At the HSE06 with spin–orbit coupling level, electron transport in pyrite-type SiN<sub>2</sub> shows a 600 K Seebeck coefficient when doped to 1e+18 carriers per cubic centimeter of -729 μV/K, a 600 K Seebeck coefficient when doped to 1e+19 carriers per cubic centimeter of -531 μV/K, a 600 K Seebeck coefficient when doped to 1e+20 carriers per cubic centimeter of -335 μV/K and a 600 K Seebeck coefficient when doped to 1e+21 carriers per cubic centimeter of -160 μV/K.
According to r²SCAN+rVV10, AgBi<sub>5</sub>Te<sub>8</sub> (F-43m) has a root-mean-square displacement of Ag along one axis at 0 K of 0.054 Å, a root-mean-square displacement of Bi along one axis at 0 K of 0.043 Å and a root-mean-square displacement of Te along one axis at 0 K of 0.046 Å.